Task: estimate the HISS result for a regular Si-Si bond with added N near the interface of nitrided SiO2 on Si(001) (located in Si, interface 1 at a distance of 1.2 Å) (remark: one site in one model; the same calculation in HSE06 missed its lab check).
Answer: E(0/-1) − E_V, with E_V of Si 0.40 eV